First-principles data

Si$_{2}$Ti (Fddd), Re-for-Si substitution ($\mathrm{Re_{Si}}$), rich limits from the elemental reference phases or the onset of spontaneous vacancy formation, neglecting secondary compound phases | PBEsol on r²SCAN geometries (remark: not checked against measurements) | solution energy of Re under Ti-rich conditions, relative to bulk Re 0.91 eV | solution energy of Re under Si-rich conditions, relative to bulk Re 1.91 eV
CW$_{2}$ (P-31m), Pd-for-W substitution ($\mathrm{Pd_{W}}$), rich limits from the elemental reference phases or the onset of spontaneous vacancy formation, neglecting secondary compound phases | RPBE on r²SCAN geometries (remark: not checked against measurements) | solution energy of Pd under W-rich conditions, relative to bulk Pd 1.08 eV | solution energy of Pd under C-rich conditions, relative to bulk Pd 1.02 eV
Fe (Im-3m), interstitial B, ferromagnetic, most stable site, B next to 6 Fe, B taken from B2H6 with release of H2 | r²SCAN on rescaled RPBE geometries (remark: the same calculation in RPBE missed its lab check on heats of solution; this functional tends to overestimate metals' moments) | solution energy E$_{sol}$ excluding zero-point energy 0.84 eV | ZPE-corrected solution energy (ZPE from RPBE) 0.51 eV
Ni2Si (Pnma), Sc on Ni's site, the lowest of the inequivalent sites, rich limits set by the pure elements or spontaneous vacancies, ignoring other compounds | RPBE on r²SCAN geometries (remark: not checked against measurements) | solution energy of Sc under Ni-rich conditions, relative to bulk Sc 0.37 eV | solution energy of Sc under Si-rich conditions, relative to bulk Sc -0.40 eV
HfC (hafnium monocarbide) (Fm-3m), Mn-for-C substitution | DFT-r2SCAN (remark: not checked against measurements) | Mn impurity formation energy, referenced to bulk Mn and diamond 6.58 eV
Ti (P6$_{3}$/mmc), interstitial Ar ($\mathrm{Ar_{i}}$), lowest-energy site, Ar coordinated by 6 Ti, relative to Ar gas | r²SCAN+rVV10 on rescaled r²SCAN geometries (remark: not checked against measurements) | solution energy E$_{sol}$ excluding zero-point energy 5.96 eV | solution energy with zero-point vibrational energy (ZPVE) evaluated at the r2SCAN level 6.01 eV
IrSi (Pnma), Cl trapped at a vacancy of Si, Cl next to 6 Ir and 2 Si, including the vacancy's formation, Cl taken from Cl2 gas, removed Si referred to the pure element | PBEsol on rescaled r²SCAN geometries (remark: not checked against measurements) | solution energy E$_{sol}$ excluding zero-point energy 3.75 eV | solution energy with zero-point vibrational energy (ZPVE) evaluated at the r2SCAN level 3.77 eV
RuSi (Pm-3m), Ir on Si's site, rich limits set by the pure elements or spontaneous vacancies, ignoring other compounds | optB86b-vdW on r²SCAN geometries (remark: not checked against measurements) | solution energy of Ir under Ru-rich conditions, relative to bulk Ir 2.24 eV | solution energy of Ir under Si-rich conditions, relative to bulk Ir 2.84 eV